amorphous In-Zn oxide (In:Zn = 1:5), Zn atom (bonded to 4 O; 2.90 Å from the defect) at interstitial H (charge +1; as a hydroxyl; nearest metals Zn at 2.4 Å, Zn at 2.6 Å, Zn at 2.6 Å, Zn at 2.8 Å and Zn at 2.9 Å)
functional: DFT-r2SCAN
remark: such values missed their lab check; a learned potential made the glass; includes a lasting rearrangement of the glass
⁶⁷Zn C_Q: 34.9 MHz
quadrupolar asymmetry: 0.43

Ga-Zn-O in the amorphous phase (Ga:Zn at. ratio 1:2), Zn atom (neighbours O at 1.99, 2.00 and 2.02 Å; H at 1.61 Å; nearest metal Zn at 2.70 Å; 1.61 Å from the defect) at interstitial H (charge -1; as H on metal; nearest metals Zn at 1.6 Å, Zn at 1.7 Å, Zn at 2.9 Å, Zn at 3.1 Å and Ga at 3.2 Å)
functional: DFT-r2SCAN
remark: such values missed their lab check; a learned potential made the glass; usually not the lowest form at this charge
⁶⁷Zn C_Q: 16.1 MHz
quadrupolar asymmetry: 0.70

In-Zn-O in the amorphous phase (In:Zn at. ratio 1:2), Zn atom (bonded to 3 O; to 4 O without the defect; 3.69 Å from the defect) at an O vacancy holding one H (charge -1; as H on metal; the missing O was bonded to 4 Zn; nearest metals Zn at 1.7 Å, Zn at 1.8 Å, Zn at 2.3 Å, Zn at 3.2 Å and Zn at 3.4 Å)
functional: DFT-r2SCAN
remark: such values missed their lab check; a learned potential made the glass; it may ionize in a larger cell; metals trap two of the electrons, and in HSE06 such forms are almost never as stable as charge +1; includes a lasting rearrangement of the glass
⁶⁷Zn C_Q: 44.5 MHz
quadrupolar asymmetry: 0.26

Ga-Zn-O in the amorphous phase (Ga:Zn at. ratio 1:5), Zn atom (bonded to 5 O; 3.54 Å from the defect) at interstitial H (charge +1; as a hydroxyl; nearest metals Zn at 2.4 Å, Zn at 2.5 Å, Zn at 2.5 Å, Zn at 2.6 Å and Zn at 2.8 Å)
functional: DFT-r2SCAN
remark: such values missed their lab check; a learned potential made the glass; includes a lasting rearrangement of the glass; the sign means little, as η is near 1
⁶⁷Zn C_Q: 14.5 MHz
quadrupolar asymmetry: 0.99

Ga-Zn-O in the amorphous phase (Ga:Zn at. ratio 1:1), Zn atom (bonded to 4 O; 3.70 Å from the defect) at an O vacancy holding two H (charge +2; as one H on metal and a hydroxyl; the missing O was bonded to 2 Ga and 1 Zn; nearest metals Ga at 1.5 Å, Zn at 2.4 Å, Ga at 2.5 Å, Zn at 3.1 Å and Zn at 3.3 Å)
functional: DFT-r2SCAN
remark: such values missed their lab check; a learned potential made the glass; the sign means little, as η is near 1
⁶⁷Zn C_Q: 19.6 MHz
quadrupolar asymmetry: 0.93

amorphous In-Ga-Zn oxide (In:Ga:Zn = 3:2:1), Zn atom (bonded to 4 O; 2.63 Å from the defect) at an O vacancy (charge 0; the missing O was bonded to 1 In, 1 Ga and 1 Zn; nearest metals In at 1.8 Å, Ga at 2.5 Å, Zn at 2.6 Å, Zn at 2.7 Å and In at 3.3 Å)
functional: DFT-r2SCAN
remark: such values missed their lab check; a learned potential made the glass; it may ionize in a larger cell
⁶⁷Zn C_Q: -20.3 MHz
quadrupolar asymmetry: 0.34

amorphous In-Ga-Zn-O (In:Ga:Zn = 2:1:2), Zn atom (bonded to 4 O; to 5 O without the defect; 3.99 Å from the defect) at an O vacancy holding two H (charge 0; as two H on metals; the missing O was bonded to 2 In and 1 Zn; nearest metals Zn at 2.0 Å, In at 2.1 Å, Zn at 2.9 Å, In at 3.1 Å and Zn at 3.4 Å)
functional: HSE06 on r2SCAN geometries
remark: such values missed their lab check; a learned potential made the glass; includes a lasting rearrangement of the glass
⁶⁷Zn C_Q: -26.1 MHz

In-Zn-O in the amorphous phase (In:Zn at. ratio 1:3), Zn atom (bonded to 4 O; 3.03 Å from the defect) at an O vacancy holding one H (charge -1; as H on metal; the missing O was bonded to 1 In and 3 Zn; nearest metals Zn at 1.9 Å, Zn at 2.1 Å, Zn at 2.1 Å, In at 2.2 Å and Zn at 3.1 Å)
functional: HSE06 on r2SCAN geometries
remark: such values missed their lab check; a learned potential made the glass; it may ionize in a larger cell; metals trap two of the electrons, and in HSE06 such forms are almost never as stable as charge +1
⁶⁷Zn C_Q: 38.1 MHz

amorphous In-Ga-Zn-O (In:Ga:Zn = 1:3:6), Zn atom (bonded to 4 O; 3.75 Å from the defect) at an O vacancy (charge 0; the missing O was bonded to 2 Ga and 1 Zn; nearest metals Ga at 1.0 Å, Ga at 2.0 Å, Zn at 2.4 Å, Zn at 3.1 Å and Zn at 3.6 Å)
functional: DFT-r2SCAN
remark: such values missed their lab check; a learned potential made the glass
⁶⁷Zn C_Q: 18.1 MHz
quadrupolar asymmetry: 0.24

In-Zn-O in the amorphous phase (In:Zn at. ratio 2:1), Zn atom (bonded to 5 O; 2.36 Å from the defect) at interstitial H (charge -1; as a hydroxyl; nearest metals Zn at 2.1 Å, Zn at 2.4 Å, In at 2.7 Å, In at 2.8 Å and In at 2.9 Å)
functional: HSE06 on r2SCAN geometries
remark: such values missed their lab check; a learned potential made the glass; it may ionize in a larger cell; metals trap two of the electrons, and in HSE06 such forms are almost never as stable as charge +1
⁶⁷Zn C_Q: 19.7 MHz